Computed values

Crystal & Space group & Theory & Heat of formation [eV atom⁻¹] \\
\hline
Sb$_2$TeSe$_2$ & R3m, No. 160 & r2SCAN+rVV10 & -0.23 \\